formula; system; functional; remark; result
H-terminated Si0.5Ge0.5(100)-(2×1) with one H per dimer atom; etch step (*Ge)(*Si)(*SiH)GeF + HF(g) → (*Ge)(*Si)GeF2 + *SiH2 (HF breaking the Ge-Si dimer bond), bond cleavage at the Ge initially bound to F (1.77 Å), Si (2.40 Å), Si (2.46 Å) and Ge (2.44 Å), the broken bond being 2.46 Å long, 1.22 nm² cell; HSE06-D3(BJ)//r2SCAN+rVV10 with a ωB97M-V cluster correction; "r2SCAN+rVV10 missed its lab check on barriers; one random arrangement of the alloy"; "barrier height ΔE‡ above the adsorbed pre-reaction complex 1.75 eV; energy of the transition state with respect to the infinitely separated reactants 1.24 eV; reverse barrier height 2.01 eV"
AlF3 in amorphous form; ligand transfer F* + TiCl4 → Cl* + TiFCl3, which hands Cl to a top Al atom (originally bonded to 5 F), surface unit cell of 1.39 nm²; rev-vdW-DF2//r2SCAN+rVV10; "r2SCAN+rVV10 missed its lab check on barriers; a lower path may exist; one site of one small amorphous model; the barrier may be largely the molecule's release from another site"; "barrier height measured from the adsorbed state 0.71 eV; ETS − E_separated reactants 0.06 eV; ETS − E_products(ads) 0.69 eV; overall activation energy with desorption included, taken as the largest climb from any state to a later one 0.77 eV"
hydroxylated α-cristobalite SiO2(101) (single silanols, 4.9 OH/nm²); "reaction O-Sn(NMe2)(OH)2* + H2O → O-Sn(OH)3* + HNMe2 (co-reactant's ligand exchange; following O-H* + Sn(NMe2)4 → O-Sn(NMe2)3* + HNMe2 and then O-Sn(NMe2)3* + H2O → O-Sn(NMe2)2(OH)* + HNMe2 and then O-Sn(NMe2)2(OH)* + H2O → O-Sn(NMe2)(OH)2* + HNMe2; the grafted Sn is bonded to one O of the surface), 1.63 nm² surface cell"; RPBE//r2SCAN+rVV10; r2SCAN+rVV10 missed its lab check on barriers; "intrinsic activation energy (adsorbed state to transition state) 0.20 eV; barrier height measured from the separated reactants 0.04 eV; transition-state energy relative to the adsorbed products 0.75 eV; effective barrier with desorption included (largest climb from any state to a later one along the reaction path) 0.48 eV"
bare GaP(110); etch step CCl4(g) → CCl3 (near the surface, with no covalent bond to it) + Cl (on 1 Ga) (CCl4 breaking its C-Cl bond), 1.25 nm² cell; RPBE//r2SCAN+rVV10; not checked against measurements; "barrier height measured from the adsorbed state 0.62 eV; ETS − E_separated reactants 0.90 eV; activation energy of the reverse reaction 0.15 eV; largest cumulative energy rise between any state and a later one on the reaction pathway 0.90 eV"
H-covered Ge(111) with one adatom bound to each topmost Ge; etch step (*Ge)SiBr3 + HF(g) + H2O(g) → *GeH + H2O(g) + SiBr3F(g) (HF breaking the last Si-Ge back bond, with H2O as the proton's relay), 1.25 nm² supercell; HSE06-D3(BJ)//r2SCAN+rVV10 with a ωB97M-V cluster correction; "r2SCAN+rVV10 missed its lab check on barriers; a higher saddle may lie on the way; the saddle covers only a later part of the step"; "barrier height ΔE‡ above the adsorbed pre-reaction complex 1.93 eV; energy of the transition state with respect to the infinitely separated reactants 1.21 eV"
dimerized Si(100)-(2×1) with one terminal Si-I bond per dimer atom; etch step (*Si)2(*SiI)SiI + H2O(g) → (*Si)2(*SiI)Si(OH) + HI(g) (H2O replacing I), 1.18 nm² supercell; HSE06-D3(BJ)//r2SCAN+rVV10; "r2SCAN+rVV10 missed its lab check on barriers; a higher saddle may lie on the way; includes the strain of a crowded layer"; "barrier height ΔE‡ above the adsorbed pre-reaction complex 1.06 eV; energy of the transition state with respect to the infinitely separated reactants 0.88 eV; transition-state energy relative to the adsorbed products 1.04 eV; effective barrier (largest energy rise from an earlier to a later state along the pathway, including desorption) 1.06 eV"
amorphous MgSiO3 network; reaction Mg-O + NH3 → Mg-NH2 + H-O of one molecule with one Mg-O bond, bond with the minimum transition-state energy among those sampled; r2SCAN on r2SCAN+rVV10 geometries; "barely checked against measurements; a learned potential made the glass; probably about 0.2 eV too low, to judge by coupled cluster on molecules; the search is unsure in glasses with a metal; the attacked bond doesn't fully break; includes the molecule's move from another atom, where it may react more easily"; ΔE‡ relative to the molecule's lowest minimum beside the bond 1.21 eV
amorphous HfSiO4; reaction Si-O + HCl → Si-Cl + H-O of one molecule with one Si-O bond, at one 1.62 Å bond picked as typical, with the attacked Si bonded to 4 O, and the leaving O to 2 Si at an angle of 138° to the bond; rev-vdW-DF2 on r2SCAN+rVV10 geometries; "barely checked against measurements; a learned potential made the glass; other bonds change too; probably about 0.2 eV too low, to judge by coupled cluster on molecules; the search is unsure in glasses with a metal; includes the molecule's move from another atom, where it may react more easily; the attacked bond doesn't fully break"; ΔE‡ relative to the molecule's lowest minimum beside the bond 0.87 eV